{"formula": "orthorhombic ZrI2Cl", "sg": "Ama2", "xc": "r²SCAN+SOC", "DOS near E_F (about ±0.4 eV) [states/eV per atom]": 0.436}
{"formula": "cubic Ba2IrZnO6", "sg": "Fm-3m", "xc": "GGA-PBEsol", "remark": "not the ground state; doubtful: the moment doesn't fit the electron count, so bands are partly filled on this k-mesh", "DOS near E_F (about ±0.4 eV) [states/eV per atom]": 0.390, "near-E_F spin polarization [%]": 22.14, "maximum atom-resolved spin moment [μ_B]": 1.100}
{"formula": "Sr2Mn2SnO8", "sg": "C2/m", "case": "(110) surface, 5.2 Å film", "xc": "HSE", "ionisation energy [eV]": 5.8}
{"formula": "ilmenite-type ZnTiO3", "case": "Ni incorporated on the Zn sublattice, 25% Ni doping", "experiment": "undoped ZnTiO3 (R-3): band gap = 3.1 eV", "xc": "HSE", "theoretical largest energy gap near the Fermi level [eV]": 4.468, "theoretical energy separation between the highest filled and lowest empty states [eV]": 4.468, "total spin moment m_s of the cell [μ_B]": 2, "maximum atom-resolved spin moment [μ_B]": 1.745}
{"formula": "Mg5Zn", "sg": "Pmmm", "case": "Al substituting for Zn, 1 in 12", "xc": "r²SCAN", "substitutional energy [eV]": 0.3}
{"formula": "rhombohedral PdSe", "sg": "R3m", "case": "neutral Se vacancy, 30-atom supercell, Se-rich conditions", "xc": "mBEEF", "remark": "doubtful: it includes the strain energy of another functional's geometry", "formation energy E_f [eV]": 1.2}
{"formula": "tetragonal AcOBr", "sg": "P4/nmm", "case": "(1 0 0) surface plane, slab thickness = 4.3 Å", "xc": "HSE12", "theoretical energy band gap [eV]": 5.7}
{"formula": "triclinic Pt5S2Se6Te2", "sg": "P1", "case": "Bi incorporated on the Te sublattice (site 1 of 2), substitution level 1/4", "xc": "HSE06+D3(BJ)", "substitutional energy [eV]": 0.2}